Computed values

## HfZr₂PtAu₂Al₃ [Amm2, No. 38], Ag substituting for Au, 25% Ag-doped
PBEsol results
density of states within about 0.4 eV of the Fermi energy: 0.457 states/eV per atom

## NbCoAl [Amm2], neutral Co-on-Al antisite (next to 4 Al, 2 Co and 6 Nb), 36-atom cell
PBEsol results
density of states within about 0.4 eV of the Fermi energy: 1.076 states/eV per atom

## intermetallic TiCu₉In₂ [R3̄m, No. 166], Pb substituting for In, 1/8 substitution
PBEsol results
density of states within about 0.4 eV of the Fermi energy: 0.521 states/eV per atom

## intermetallic PdAu₂Sn₂ [C2/c, No. 15], neutral antisite Sn on the Pd sublattice, periodic cell with 30 atoms
HSE12s results
density of states within about 0.4 eV of the Fermi energy: 0.303 states/eV per atom

## Zr₅Pb₃As (zirconium lead arsenide) [P6₃/mcm, No. 193], neutral Pb monovacancy, periodic cell with 36 atoms
LDA results
density of states within about 0.4 eV of the Fermi energy: 0.654 states/eV per atom

## TaW₃S₃Se₅ [P1, No. 1]
LDA results
density of states within about 0.4 eV of the Fermi energy: 0.293 states/eV per atom

## L12 TiAl₃ [Pm3̄m, No. 221], Ir substituting for Ti, 11.1% Ir-doped
HSE06 results
density of states within about 0.4 eV of the Fermi energy: 0.389 states/eV per atom

## intermetallic TiNi₅ [F4̄3m, No. 216]
PBEsol results
density of states within about 0.4 eV of the Fermi energy: 1.326 states/eV per atom
Hill shear modulus: 108.3 GPa
polycrystalline Young's modulus (Hill): 278.5 GPa
elastic modulus C11: 342.5 GPa
elastic modulus C12: 153.8 GPa
elastic modulus C44: 118.8 GPa